MgLa2Ni4Sb3 (P-4m2) was studied in r²SCAN, where its density of states within about 0.4 eV of the Fermi level equals 0.560 states/eV per atom.
The neutral point defect H_i in K3BiAs6Se12 (P-3, trigonal) (44-atom cell) was studied in AM05, where its net spin moment of the cell equals 1 μB and its largest spin moment on one atom equals 0.167 μB.
Within GGA-PBEsol, CaAlAsO (P6_3mc, hexagonal) is found to have an elastic constant C13 of 40.92 GPa, an elastic constant C33 of 108.5 GPa, an elastic constant C44 of 41.50 GPa, a Poisson's ratio (Hill average) of 0.250, a longitudinal speed of sound in a polycrystal of 5.997 km/s and a transverse speed of sound in a polycrystal of 3.461 km/s.
Within r²SCAN, Ta substituting for V (next to 2 Ti, 3 V and 9 W) in Ti2V5W5 (P3m1) (1 in 15) is found to have a substitution energy of 0.08 eV.
LaCe2In2 (Imm2, orthorhombic) was studied in r²SCAN, where its density of states within about 0.4 eV of the Fermi level equals 1.469 states/eV per atom, its spin polarisation near the Fermi level equals 52.13 % and its largest spin moment on one atom equals 0.924 μB.
The point defect As_S in GdSF (P4/nmm, tetragonal) (1 in 8) was studied in GGA-PBEsol (remark: doubtful), where its net spin moment of the cell equals 56.56 μB and its largest spin moment on one atom equals 6.916 μB.
The neutral point defect V_Ru in RuCo2CuAl4 (P4/mmm, tetragonal) (32-atom cell, from the pure elements) was studied in r²SCAN, where its formation energy equals 2.14 eV.
Within M11-L, the neutral point defect V_C (next to 1 C) in Si2C (P2/m, monoclinic) (24-atom cell) is found to have a density of states within about 0.4 eV of the Fermi level of 0.170 states/eV per atom.
Within r2SCAN+D3(BJ), the neutral point defect V_Se (site 6 of 7) in Ta4MoS3Se7 (R3m, rhombohedral) (45-atom cell) is found to have a density of states within about 0.4 eV of the Fermi level of 0.489 states/eV per atom.
Within HSE, La4PoTe3 (Pm-3m) is found to have a formation energy of -1.72 eV/atom.
Within GGA-PBEsol, the point defect Ag_Pt in RuPt2Al4 (R-3m, rhombohedral) (1 in 8) is found to have a substitution energy of 2.09 eV.
Within r²SCAN, Mo3MnGa2C2(11-20) (P3m1, trigonal) (4.5 Å film) is found to have a surface energy of 2.17 J/m2.